DFT results

When W-site Al at the symmetric tilt grain boundary with (103) boundary plane and [010] tilt axis in C11b WSi2 (substituting for W on the boundary plane, one solute atom per 1.00 nm²) is calculated with r2SCAN (remark: not checked against measurements), the segregation energy relative to a substitutional site in bulk WSi2 (negative = favorable segregation) is 0.12 eV.
We ran r2SCAN on Mn substituting for W at the tetragonal WSi2(110)/Ti-terminated TiN(111) coincidence interface (substituting on the most open W site, one solute atom per 0.71 nm², matched at 4:9 surface cells, rotated by 0.2°, TiN strained by 1.2% and 0.4%) (remark: not checked against measurements; an idealized interface, with no sites tried inside the TiN) and found that its segregation energy relative to a substitutional site in bulk WSi2 (negative = favorable segregation) is -0.86 eV.
We ran r2SCAN on W on the Si site at the coincidence interface between tetragonal WSi2(110) and Ta-terminated TaN(0001) in the WC structure (substituting on the most compressed Si site, one antisite atom per 0.71 nm², matched at 4:9 surface cells, rotated by 0.2°, TaN strained by 3.1% and 2.3%) (remark: not checked against measurements; an idealized interface, with no sites tried inside the TaN) and found that its segregation energy relative to a substitutional site in bulk WSi2 (negative = favorable segregation) is -0.43 eV.
When S substituting for Si at the coincidence interface of tetragonal WSi2(110) with Si-terminated 3C-SiC(111) (one solute atom per 0.71 nm², matched at 4:9 surface cells, rotated by 0.2°, SiC strained by -1.7% and -2.5%) is calculated with RPBE (remark: not checked against measurements; an idealized interface, with no sites tried inside the SiC), the lowest segregation energy, referenced to a substitutional site in bulk WSi2 (negative values favour segregation) is -2.38 eV.